Computed values

We ran r2SCAN + transition-state theory on O-site vacancy in a low-density amorphous InGaZnO4 model (5.24 g/cm³) (168-atom cell, configuration 2) (remark: a learned potential made the glass; not checked against measurements) and found that its common logarithm of the defect's effective diffusion coefficient in cm² s⁻¹, 100 °C, E_F = E_C, trapping at charge 0 included is -20.8, its common logarithm of the defect's effective diffusion coefficient in cm² s⁻¹, 200 °C, E_F = E_C, trapping at charge 0 included is -16.9, its common logarithm of the defect's effective diffusion coefficient in cm² s⁻¹, 300 °C, E_F = E_C, trapping at charge 0 included is -14.3 and its common logarithm of the defect's effective diffusion coefficient in cm² s⁻¹, 400 °C, E_F = E_C, trapping at charge 0 included is -12.5.